First-principles data

CaGa2O4 in P21/m by r2SCAN -> E_form -2.4 eV per atom
Ta6Nb5V3B8C8 in Cm by r2SCAN -> E_form -0.8 eV per atom
ordered K0.5Na0.5F in P6_3/mmc by r2SCAN+rVV10 -> E_form -2.9 eV per atom
Ta2WMo2O14 in Pmn21 by r2SCAN+rVV10 -> E_form -2.5 eV per atom
Sc3Cu2Ga in F-43m by r2SCAN -> E_form -0.3 eV per atom
Cu2Ga2Si3P4Se4 in P-4 by HSE06 -> E_form -0.4 eV per atom
W24Mo3TcGeAs in P4mm by r2SCAN -> E_form 0.0 eV per atom
La2Pd in C2/m by r2SCAN -> E_form -0.6 eV per atom